First-principles data

r²SCAN+rVV10 run on PtNaCsP2 (Cmcm) finished: m*_DOS (electrons) = 0.35 m_e, effective DOS Nc (T = 300 K) = 5.3e+18 per cm³, energy separation to the next conduction band = 0.63 eV, effective mass of a hole (m*h) = 0.38 m_e, hole DOS mass mdh = 1.4 m_e, hole effective density of states (Nv) at 300 K = 4.2e+19 per cm³
r²SCAN+rVV10 run on C12H6N4 (C2/c) finished: m*_DOS (electrons) = 2.6 m_e, effective DOS Nc (T = 300 K) = 1.1e+20 per cm³, energy separation to the next conduction band = 0.04 eV, effective mass of a hole (m*h) = 2.8 m_e, hole DOS mass mdh = 8.0 m_e, hole effective density of states (Nv) at 300 K = 5.7e+20 per cm³
DFT (r2SCAN) run on Nb8Cu2O21 (C2/m) finished: m*_DOS (electrons) = 3.9 m_e, effective DOS Nc (T = 300 K) = 2e+20 per cm³, energy separation to the next conduction band = 0.13 eV, effective mass of a hole (m*h) = 8.0 m_e, hole DOS mass mdh = 13 m_e, hole effective density of states (Nv) at 300 K = 1.2e+21 per cm³
DFT (r2SCAN) run on weberite-type Na2Te2O7 finished: m*_DOS (electrons) = 0.45 m_e, effective DOS Nc (T = 300 K) = 7.5e+18 per cm³, energy separation to the next conduction band = 3.08 eV, effective mass of a hole (m*h) = 5.5 m_e, hole DOS mass mdh = 11 m_e, hole effective density of states (Nv) at 300 K = 9.1e+20 per cm³
DFT (r2SCAN) run on CdZnPdF6 (P-31c) finished: m*_DOS (electrons) = 29 m_e, effective DOS Nc (T = 300 K) = 3.9e+21 per cm³, separation between the lowest conduction band and the next one of the same spin = 0.04 eV, effective mass of a hole (m*h) = 20 m_e, hole DOS mass mdh = 19 m_e, hole effective density of states (Nv) at 300 K = 2.2e+21 per cm³
DFT (r2SCAN) run on Bi2EuO4I (P4/mmm) finished: m*_DOS (electrons) = 9.5 m_e, effective DOS Nc (T = 300 K) = 7.4e+20 per cm³, separation between the lowest conduction band and the next one of the same spin = 1.14 eV, effective mass of a hole (m*h) = 0.95 m_e, hole DOS mass mdh = 3.7 m_e, hole effective density of states (Nv) at 300 K = 1.8e+20 per cm³
DFT (r2SCAN) run on KB3H8 (P21/m) finished: m*_DOS (electrons) = 4.1 m_e, effective DOS Nc (T = 300 K) = 2.1e+20 per cm³, energy separation to the next conduction band = 0.00 eV, effective mass of a hole (m*h) = 2.2 m_e, hole DOS mass mdh = 2.7 m_e, hole effective density of states (Nv) at 300 K = 1.1e+20 per cm³
DFT (r2SCAN) run on TlLuSe2O8 (P-3m1) finished: m*_DOS (electrons) = 0.66 m_e, effective DOS Nc (T = 300 K) = 1.4e+19 per cm³, energy separation to the next conduction band = 1.12 eV, effective mass of a hole (m*h) = 12 m_e, hole DOS mass mdh = 18 m_e, hole effective density of states (Nv) at 300 K = 1.8e+21 per cm³
r²SCAN+rVV10 run on TiF4 (P-1) finished: m*_DOS (electrons) = 33 m_e, effective DOS Nc (T = 300 K) = 4.8e+21 per cm³, energy separation to the next conduction band = 0.01 eV, effective mass of a hole (m*h) = 11 m_e, hole DOS mass mdh = 15 m_e, hole effective density of states (Nv) at 300 K = 1.5e+21 per cm³
r²SCAN+rVV10 run on C11H12NO5P (P21) finished: m*_DOS (electrons) = 4.8 m_e, effective DOS Nc (T = 300 K) = 2.6e+20 per cm³, energy separation to the next conduction band = 0.11 eV, effective mass of a hole (m*h) = 35 m_e, hole DOS mass mdh = 21 m_e, hole effective density of states (Nv) at 300 K = 2.3e+21 per cm³
r²SCAN+rVV10 run on Cs2Th(SH)2S2 (P-1) finished: m*_DOS (electrons) = 1.4 m_e, effective DOS Nc (T = 300 K) = 4e+19 per cm³, energy separation to the next conduction band = 0.63 eV, effective mass of a hole (m*h) = 1.1 m_e, hole DOS mass mdh = 3.8 m_e, hole effective density of states (Nv) at 300 K = 1.8e+20 per cm³
DFT (r2SCAN) run on NpPm2N4 (Pbam) finished: m*_DOS (electrons) = 2.7 m_e, effective DOS Nc (T = 300 K) = 1.1e+20 per cm³, separation between the lowest conduction band and the next one of the same spin = 0.00 eV, effective mass of a hole (m*h) = 8.4 m_e, hole DOS mass mdh = 8.3 m_e, hole effective density of states (Nv) at 300 K = 6e+20 per cm³